[PBE+D3(BJ)] trigonal ordered HfS0.5Se1.5 (P3m1), (0001) in-plane biaxial strain of +2%, no out-of-plane cell relaxation (remark: without LO-TO splitting): highest-frequency Γ mode without LO–TO splitting = 289 1/cm
[PET-OMAD-S (machine-learned potential)] tetragonal TiPbO3 (P4mm), [100] axis strained uniaxially by +1.5%: lowest optical-branch frequency at the BZ center (negative for an imaginary mode) = 75.94 1/cm
[DFT (PBEsol)] B1-MoN: DOS near EF (about ±0.2 eV) = 0.801 states/eV per atom
[DFT (PBEsol)] rhombohedral B2NP (R3m), [0001] axis strained uniaxially by +1.6%: theoretical E_gap = 0.00 eV